Crystal; Space group; System; Method; Remark; Substitution energy [eV]
Cd2HgZnSe4; Amm2; Sb substituting for Cd, 1 in 8; SevenNet-0+D3(BJ) (machine-learned potential); -; 1.1
NiAl3; Pmmm; Zn substituting for Al (next to 10 Al and 2 Ni), 1 in 24; DFT-PBEsol; -; 0.0
orthorhombic HfCoSi (hafnium cobalt silicide); Pnma, no. 62; gold substitutional on cobalt, 1/8 substitution; DFT-HSE06; -; 0.4
monoclinic In2MnZr2S6 (indium manganese zirconium sulfide); C2/m, no. 12; lead substitutional on indium, 1/6 substitution; DFT (LDA); "not the ground state; doubtful: it includes the strain energy of another functional's geometry"; 0.1
tetragonal NbRh intermetallic; P4/mmm, no. 123; tantalum substitutional on niobium, 1/16 substitution; r2SCAN+SOC; -; -0.2
orthorhombic CdHg6SeTe6; Imm2, no. 44; gallium substitutional on mercury (site 1 of 3), 1/12 substitution; N12; doubtful: it includes the strain energy of another functional's geometry; 0.0
C54 RuAl2; -; oxygen substitutional on aluminum, 1/16 substitution; optB88-vdW; doubtful: it includes the strain energy of another functional's geometry; 1.0
SnSi7C2Ge6; Cm; P substituting for C (4-fold site), 1 in 6; optB86b-vdW; doubtful: it includes the strain energy of another functional's geometry; -1.1
tetragonal Ga2SiTe; I-42d, no. 122; arsenic substitutional on silicon, 1/8 substitution; rev-vdW-DF2; doubtful: it includes the strain energy of another functional's geometry; 0.0
tetragonal Sc2HfRh9 intermetallic; P4/mmm, no. 123; zirconium substitutional on scandium, 1/8 substitution; DFT-r2SCAN; -; -0.3
tetragonal RbCuO (rubidium copper oxide); I4/mmm, no. 139; cadmium substitutional on copper, 1/12 substitution; AM05; doubtful: it includes the strain energy of another functional's geometry; 1.1
orthorhombic ordered Ga0.4Al0.6N; Imm2, no. 44; zinc substitutional on aluminum (site 2 of 2), 1/15 substitution; DFT-r2SCAN; -; 4.8